DFT results

PBEsol run on cobalt metal (P6_3/mmc), (20-21)-oriented surface, non-reconstructed, misoriented from (10-10), terraces capped by a narrowly spaced plane pair, energetically preferred edge termination at the PBEsol level, its lowest-coordination site being Co with 8 nearest neighbors (remark: not checked against measurements) finished: work function φ = 4.9 eV [expt.: Co (hcp, P63/mmc): work function 5 eV]
r2SCAN run on molybdenum (Im-3m), (100) cleavage through a layer of substitutional Cu on Mo sites, Cu coverage 2.52 atoms nm⁻² or 1 per 4 primitive 1×1 cells, no net cell charge, cleavage through a 1.58 Å interlayer gap, Cu on the relaxed free surface after separation (remark: r2SCAN probably overstates the clean faces' magnetism) finished: work function φ (of the face with Cu) = 3.7 eV
r2SCAN run on copper (Fm-3m), (100) cleavage through a layer of substitutional Sc on Cu sites, Sc coverage 3.92 atoms nm⁻² or 1 per 4 primitive 1×1 cells, no net cell charge, cleavage through a 1.79 Å interlayer gap, Sc on the relaxed free surface after separation finished: work function φ (of the face with Sc) = 3.4 eV
r2SCAN+rVV10 on rescaled PBEsol geometries run on nickel (Fm-3m), (354)-oriented surface, stepped surface with (111) terraces, unreconstructed (remark: not checked against measurements) finished: work function φ = 4.7 eV [expt.: Ni (Fm-3m): work function 5.04 eV]